Simulation summary

crystal, space group, system, method, remark, result
InGaZnO4 (R3m) with Sn on 4% of the Ga sites (4.9×10²⁰ cm⁻³), -, "crystal with Ga and Zn in separate layers, periodic array of neutral dopants, at the undoped r2SCAN lattice, no spin-orbit coupling", r²SCAN, the same calculation in HSE06 missed its lab check, calculated doping-induced change in the separation of the host-like conduction and valence band edges -0.069 eV
"calcium-doped HfO2 in the polar Pca2_1 phase, Ca on 3.12% of cation sites with compensating V_O on 1.56% of O sites", -, "film orientation (001), +2% biaxial strain, single quasi-random Hf31CaO63 supercell, lowest unconstrained path located for switching 32 formula units", GGA-PBEsol, not checked against measurements; the path passes a structure below both polar states; its saddle is one of uniform reversal, "energy barrier to polarisation reversal, ΔE_b 14.9 meV per formula unit"
α-cristobalite SiO2(101) with 4.9 single silanols per nm², -, "C atom (in C8H21HfO4; bonded to 2 H, O and C; C-O 1.42 Å, C-C 1.51 Å; one of 3 alike) of reacted Hf(OEt)4 (turned into C8H21HfO4 (with H from the slab, on O)), coverage 0.61 per nm²", r²SCAN+rVV10, other products may be lower, d(C–H) 1.10 Å; height relative to the topmost heavy atom of the surface before adsorption 1.3 Å
pristine Ru(0001), -, "reaction [C5H14NSi]* + AlCl3 → Cl* + [C5H14NSi]AlCl2* at a full inhibitor layer of (dimethylamino)trimethylsilane (bound by SiMe3(NMe2) → SiC5H14N* + ½ H2; 1.9 per nm²), cell footprint 1.57 nm², gas pressure set to 10 Pa", transition-state theory on rev-vdW-DF2//r²SCAN+rVV10, "not checked against measurements; from a constrained structure, not a true saddle; with estimated vibrations", decadic logarithm of the rate coefficient in s⁻¹ for reaction out of the adsorbed state at 250 °C -4.6
reaction CH3OH* → CH3* + OH* on Rh(111) precovered with 1.9 acac per nm², -, "1.57 nm² cell, acac: acetylacetonate", rev-vdW-DF2, -, C-O bond length in the transition state (breaking bond) 1.97 Å; magnitude of the TS imaginary frequency with the slab atoms held fixed 573 cm^-1; net adsorbate charge at the transition state from Bader analysis -0.10 e; zero-point energy correction to the forward activation energy -0.12 eV
cubic boron nitride, -, "vacancy–H defect pair (V_B–H_i), trigonal C_3v center, charge q = 0", HSE06 at r²SCAN's lattice, -, H–N bond length at the defect 1.020 Å; H...N separation between the hydrogen of the defect and the closest acceptor it points towards 2.015 Å
clean TiN(100), -, "reaction Ru(tmm)(CO)3 → Ru(tmm)(CO)2* + CO* (Ru(tmm)(CO)3 = tricarbonyl(trimethylenemethane)ruthenium) at a full inhibitor layer of trichloro(propyl)silane (bound by Si(nPr)Cl3 → SiC3H7Cl2* + Cl*; 1.7 per nm²), less one molecule per cell,, cell footprint 1.78 nm², gas pressure set to 10 Pa", transition-state theory on r²SCAN+rVV10, "not checked against measurements; from a constrained structure, not a true saddle; its electronic state is in doubt; with estimated vibrations", "Arrhenius E_a of the reaction from the adsorbed state at 250 °C 1.01 eV; log10 of the forward prefactor in s⁻¹ at 250 °C, with the adsorbed state as the initial state 13.1; decadic logarithm of the rate coefficient in s⁻¹ for reaction out of the adsorbed state at 250 °C 3.4; log10(k_rev/s⁻¹) at 250 °C 6.1; log10(forward TOF / s⁻¹) at 250 °C, without the back reaction 0.6"
Pt2CuIn, P4/mmm, relaxed using the r2SCAN functional, GGA-PBEsol, -, ⟨v_F⟩ 7.88 ×10⁵ m/s
β-silicon nitride, P63/m, "N vacancy (V_N), most stable configuration of each charge state", r²SCAN, not checked against measurements, "relaxation volume in charge state +1 with the Fermi level at the valence band maximum -2.5 Å^3; Ω_rel for q = +1 with E_F at the conduction-band minimum -0.2 Å^3; strain derivative of the defect formation energy, dE_f/dε, for biaxial tension in the (001) plane, q = +1, E_F at the VBM 75 meV/%; strain coefficient of the formation energy for uniaxial stress along [100], tension positive, charge state q = +1, E_F = VBM 22 meV/%"
gaseous NbCl5(PH3), -, name: pentachloro(phosphine)niobium, ωB97M-V//ωB97X-D3(BJ), not checked against measurements, vertical IP 10.43 eV; electron affinity at the fixed neutral geometry 2.82 eV; adiabatic electron affinity (AEA) 3.23 eV; anion VDE 3.50 eV
Sc6Pb5, Ibam, r2SCAN-optimized geometry with lattice parameters c < a < b, r²SCAN+SOC + Boltzmann transport with a constant mean free path, the same calculation in r2SCAN missed its lab check; a component's sign depends on the scattering that is assumed, "ordinary low-field Hall coefficient R_H for B ∥ a at 295 K (negative for electrons) 19.0 ×10⁻¹⁰ m³/C; ordinary R_H at 295 K (H ∥ b, low-field limit, negative if electron-like) 5.31 ×10⁻¹⁰ m³/C; ordinary part of the weak-field Hall coefficient at 295 K for H//c (R_H < 0 if electron-like) -8.29 ×10⁻¹⁰ m³/C; ordinary ⟨R_H⟩ (295 K, B → 0, orientation average) 5.35 ×10⁻¹⁰ m³/C"
polar orthorhombic (Pca21) HfO2 with Ca on 3.12% of the cation sites and compensating vacancies on 1.56% of the O sites, -, "stress-free, one quasi-random Hf31CaO63 cell, single domain, axis 1 the long one and 3 along the polarization as counted from fluorite", GGA-PBEsol, not checked against measurements, "piezoelectric strain coefficient d33 -1.8 pm/V; piezoelectric strain coefficient d31 -2.1 pm/V; piezoelectric strain coefficient d32 -2.2 pm/V; piezoelectric strain coefficient d15 -2.4 pm/V; piezoelectric strain coefficient d24 7.2 pm/V; effective d33,f of a film clamped by its substrate, along c -3.22 pm/V"
zinc-blende GaP, F-43m, "vacancy of Ga, charge -2, spin 1/2, about C3v symmetry, nucleus: Ga with 4 P at 2.36 to 2.37 Å, 5.93 Å from the atom with the most spin, mean of 3 alike", PBEsol on HSE06 geometries, the isotropic part lacks core polarization, gallium-69 contact hyperfine constant 7.90 MHz; ⁶⁹Ga anisotropic hyperfine parameter b (A∥ = a + 2b) 2.18 MHz
Br/Al(110) with 6.7 Br atoms nm⁻² adsorbed on the originally clean surface, -, 0.90 nm² surface cell, r²SCAN+rVV10, from a provisional projection, "ICOHP_avg,before of retained Al–Al back bonds for surface Al that ends up bonded to 1 added Br -2.21 eV; mean ICOHP of the intact Al–Al back bonds after modification, for surface Al bonded to 1 added Br -2.09 eV"
O-site N dopant in amorphous InGaZnO (In/Ga/Zn = 1/4/1), -, "on a threefold-coordinated O site with Ga (1.82, 1.83 Å) and Zn (2.02 Å) neighbors in the pristine host", HISS, "a learned potential made the glass; not checked against measurements, and a related check on crystals missed; a single hole may be bound too weakly; one site in one model; includes a lasting rearrangement of the glass", effective electron correlation energy (U) 0.99 eV
"fcc Ir(110) with 15.1 × 10¹⁴ O atoms/cm², randomly deposited and annealed", -, "mean value from 2 model surfaces, 125 Å² per periodic surface cell", PBEsol + Boltzmann transport, the same calculation in r2SCAN missed its lab check, "non-specularity 1 − p of electron scattering (0 if specular) 0.908; surface-scattering contribution to the resistivity–thickness product per surface, thick-film limit, averaged over current directions 6.30 μΩ cm nm; Δρ·d per surface, thick-film limit, I ∥ [1-10] 5.02 μΩ cm nm; Δρ·d per surface, thick-film limit, I ∥ [001] 7.59 μΩ cm nm"